Simulation summary

With HSE06-D3(BJ)//r2SCAN+rVV10, we obtain for the reaction GeH3SiH3(g) → GeH2SiH3* + H* (dissociative adsorption) at neighbouring atoms of two dimers in one row (bare Si and bare Si) on otherwise H-saturated Si(001)(2×1) (2.36 nm² surface cell) (remark: not checked against measurements) an adsorption energy prior to reaction, negative for binding of -0.62 eV and a reaction energy ΔE, separated reactants → product of -2.95 eV.
With HSE06-D3(BJ)//r2SCAN+rVV10, we obtain for the reaction Ga(CH3)3(g) → Ga(CH3)2* + CH3* (dissociative adsorption; Ga(CH3)2 goes to the P atom and CH3 to the Ga atom) at two bonded surface atoms (bare Ga and bare P) on clean In0.5Ga0.5P (110) facet (1.36 nm² surface cell) (remark: not checked against measurements; one random arrangement of the alloy) an adsorption energy prior to reaction, negative for binding of -1.34 eV.
With r2SCAN+rVV10, we obtain for the etch step (*O)SiF3 + Cl2(g) → *OCl + SiClF3(g) (Cl2 breaking the last Si-O back bond; once the site has reacted with 2 HF) on low-cristobalite SiO2(101) with 4.9 NH2 per square nanometre (1.63 nm² surface cell) (remark: not checked against measurements; the surface is metastable, as it has a lower form) a pre-reaction adsorption energy (negative = favorable) of -0.55 eV, an energy of reaction for infinitely separated reactants and products of 1.52 eV, an E(adsorbed products) − E(separated reactants) of 1.16 eV and a desorption energy of the gas-phase product of 0.37 eV.
With HSE06-D3(BJ)//r2SCAN+rVV10 with a ωB97M-V cluster correction, we obtain for the etch step (*Ge)2(*GeH)Si(OH) + HF(g) → (*Ge)(*GeH)SiF(OH) + *GeH (HF breaking the Si-Ge back bond) on dimerized Si0.5Ge0.5(100) with OH at the Si end and H at the Ge end of each dimer, on alternating sides of the row (reacting Si: initial d(Si-O) = 1.66 Å, d(Si-Ge) = 2.38, 2.39, 2.46 Å, 2.38 Å bond broken, 1.22 nm² supercell) (remark: not checked against measurements; one random arrangement of the alloy) a pre-reaction adsorption energy (negative = favorable) of -0.66 eV and a ΔE (separated reactants → product) of -0.69 eV.
With RPBE//r2SCAN+rVV10, we obtain for the etch step (*N)2(*NH)TiF + HF(g) → (*N)2TiF2···*NH2 (HF adding across the Ti-N back bond (to *NH); Ti in place of the reacting Si atom) on β-Si3N4(0001) with NH2 and NH coverages of 6.0 and 6.0 nm⁻² (1.50 nm² surface cell) (remark: not checked against measurements) a pre-reaction adsorption energy (negative = favorable) of -0.41 eV and a ΔE (separated reactants → product) of -0.35 eV.
Calculations on the etch step (*Ge)2Ge(OH)2 + H2O(g) → (*Ge)Ge(OH)3 + *GeH (H2O breaking the Ge-Ge back bond; once the site has reacted with 1 H2O) on Ge(111) with a single hydrogen atom chemisorbed on each first-layer germanium atom (1.25 nm² surface cell) with HSE06-D3(BJ)//r2SCAN+rVV10 (remark: not checked against measurements) yield a pre-reaction adsorption energy (negative = favorable) of -0.46 eV and a ΔE (separated reactants → product) of 0.31 eV.
With HSE06-D3(BJ)//r2SCAN+rVV10, we obtain for the reaction O-H* + TaF5 → O-TaF4* + HF (first ligand exchange) on α-Al2O3(0001) hydroxylated to 15.3 bridging OH/nm² (1.37 nm² supercell) (remark: not checked against measurements; includes a rearrangement of the surface) an adsorption energy prior to reaction (negative values indicate binding) of -2.03 eV.
With rev-vdW-DF2//r2SCAN+rVV10, we obtain for the reaction O-H* + Ti(OtBu)4 → O-Ti(OtBu)3* + tBuOH (first ligand exchange) on hydroxylated (001) surface of anatase TiO2, bearing 4.7 terminal OH groups per square nanometre (1.28 nm² surface cell) (remark: not checked against measurements; crowded by its periodic images) an adsorption energy prior to reaction, negative for binding of -1.17 eV.
With rev-vdW-DF2//r2SCAN+rVV10, we obtain for the ligand transfer F* + AlCl(CH3)2 → CH3* + AlFCl(CH3), which hands CH3 to a top Al atom (originally bonded to 6 F; already with 1 CH3 in place of as many F) on α-AlF3(01-12) at its sixfold-coordinated site (1.92 nm² surface cell) (remark: not checked against measurements) a pre-reaction adsorption energy, negative for a bound state of -1.87 eV, a reaction energy to the adsorbed products, referenced to the separated reactants, excluding desorption of -0.30 eV and an energy change of reaction at infinite separation of reactants and products, using the lowest-energy form of the surface found of 1.00 eV.
With HSE06-D3(BJ)//r2SCAN+rVV10, we obtain for the reaction PH3(g) → PH2* + H* (dissociative adsorption; PH2 goes to the Al adatom and H to the N rest atom) at an adatom and the nearest rest atom (bare Al and bare N) on clean AlN(000-1)-2×2 with Al adatoms (1.00 nm² cell) (remark: not checked against measurements) an adsorption energy prior to reaction, negative for binding of -1.32 eV and a reaction energy ΔE, separated reactants → product of -3.24 eV.
Calculations on the reaction AlCl3(g) → AlCl2* + Cl* (dissociative adsorption; AlCl2 goes to the N atom and Cl to the Ga atom) at two top atoms that face each other across a trough (bare Ga and bare N) on clean GaN (10-10) facet (1.32 nm² surface cell) with ωB97M-V//r2SCAN+rVV10 (remark: not checked against measurements) yield an adsorption energy prior to reaction, negative for binding of -3.54 eV and a reaction energy ΔE, separated reactants → product of -3.40 eV.
Calculations on the reaction H(g) + SiH2Cl* → SiH2* + HCl(g) (abstraction by a radical) at a surface Si atom on otherwise H-covered 3C-SiC(001)-2×1 (a neighbouring Si bears H, 1.52 nm² cell) with HSE06-D3(BJ)//r2SCAN+rVV10 (remark: not checked against measurements) yield an adsorption energy prior to reaction, negative for binding of -0.04 eV, an E_rxn (separated products vs. separated reactants) of 0.11 eV, a reaction energy to the adsorbed product state, referenced to the separated reactants, before desorption of -0.06 eV and an E_des of the gaseous product of 0.17 eV.
With r2SCAN+rVV10, we obtain for the reaction O-SnBr3* + H2O → O-SnBr2(OH)* + HBr (co-reactant's ligand exchange; following O-H* + SnBr4 → O-SnBr3* + HBr; the grafted Sn is bonded to one O and one OH of the surface) on hydroxylated wurtzite ZnO(0001) with 5.6×10¹⁴ cm⁻² bridging OH groups (1.08 nm² surface cell) (remark: not checked against measurements; the polar slab has an unscreened field; the reference surface relaxed to a lower form) an adsorption energy prior to reaction, negative for binding of -1.40 eV.
Calculations on the ligand transfer F* + BCl3 → Cl* + BFCl2, which hands Cl to a top Zr atom (originally bonded to 5 F and 3 O; already with 1 Cl in place of as many F) on F-covered monoclinic ZrO2(-111), 18.0 F atoms/nm² (1.33 nm² surface cell) with rev-vdW-DF2//r2SCAN+rVV10 (remark: not checked against measurements; the starting surface has a lower form; the surface is metastable, as it has a lower form) yield a pre-reaction adsorption energy, negative for a bound state of -0.34 eV and an energy change of reaction at infinite separation of reactants and products, using the lowest-energy form of the surface found of -0.01 eV.
Calculations on the ligand transfer Cl* + Ga(CH3)3 → CH3* + GaCl(CH3)2, which hands CH3 to a top Mg atom (originally bonded to 5 Cl) on MgCl2(10-14) (1.56 nm² surface cell) with r2SCAN+rVV10 (remark: not checked against measurements) yield a pre-reaction adsorption energy, negative for a bound state of -0.85 eV and a reaction energy at infinite separation of both reactants and products of 1.12 eV.